* Mo (space group Im-3m), Cl-F pair (Cl on Mo's site and F off-centre on a vacant Mo site), 108-site supercell, 3.09 Å apart, on lattice sites 4.46 Å apart, sharing 3 host neighbours, F beside 5 Mo: DFT-r2SCAN relaxation volume change ΔV$_{rel}$ on pairing 1.6 Å3, largest shift in position of any host atom 0.16 Å, net Bader charge of chlorine -0.79 e, d$_{min}$(Cl-Mo) 2.47 Å, displacement of Cl from the ideal lattice site 0.62 Å, net Bader charge of fluorine -0.80 e
* NiSi (space group Pnma), Ga-O pair (Ga on Si's site and O off-centre on a vacant Ni site), MnP type structure, 96-site supercell, 2.03 Å apart, on lattice sites 2.31 Å apart, sharing no host neighbours, O beside 2 Si: DFT-r2SCAN relaxation volume change ΔV$_{rel}$ on pairing 0.1 Å3, largest shift in position of any host atom 0.29 Å, net Bader charge of gallium 0.69 e, d$_{min}$(Ga-Ni) 2.35 Å, displacement of Ga from the ideal lattice site 0.17 Å, net Bader charge of oxygen -1.63 e
* ruthenium (space group No. 194), interstitial B paired with interstitial H, supercell of 96 sites, d(B–H) = 2.33 Å, 3 host neighbors in common, CN(B–Ru) = 6, CN(H–Ru) = 6: DFT-r2SCAN relaxation volume change ΔV$_{rel}$ on pairing -0.1 Å3, largest shift in position of any host atom 0.13 Å, net Bader charge of boron -0.04 e, d$_{min}$(B-Ru) 2.01 Å, net Bader charge of hydrogen -0.19 e, d$_{min}$(H-Ru) 1.86 Å
* Co (space group Fm-3m), C-C pair (interstitial C), 108-site supercell, 2.68 Å apart, sharing 2 host neighbours, each C beside 6 Co: DFT-r2SCAN relaxation volume change ΔV$_{rel}$ on pairing 0.3 Å3, largest shift in position of any host atom 0.14 Å, net Bader charge of carbon -0.93 e, d$_{min}$(C-Co) 1.83 Å
* nickel monoaluminide (space group No. 221), complex of substitutional Cu_Ni with off-centre O_Ni, CsCl-type structure, 108-site supercell, pair separation 3.12 Å, lattice-site separation 2.86 Å, 2 shared host neighbors, O coordinated by 4 Al and 1 Ni: DFT-r2SCAN relaxation volume change ΔV$_{rel}$ on pairing 0.2 Å3, largest shift in position of any host atom 0.29 Å, net Bader charge of copper -1.57 e, d$_{min}$(Cu-Al) 2.48 Å, displacement of Cu from the ideal lattice site 0.07 Å, net Bader charge of oxygen -1.71 e
* copper (space group No. 225), pair of substitutional Mn and S atoms on the Cu sublattice, supercell of 108 sites, pair distance 3.60 Å, ideal sites 3.57 Å apart, 4 shared host neighbours: DFT-r2SCAN relaxation volume change ΔV$_{rel}$ on pairing 0.0 Å3, largest shift in position of any host atom 0.05 Å, net Bader charge of manganese 0.71 e, d$_{min}$(Mn-Cu) 2.55 Å, displacement of Mn from the ideal lattice site 0.03 Å, net Bader charge of sulfur -0.75 e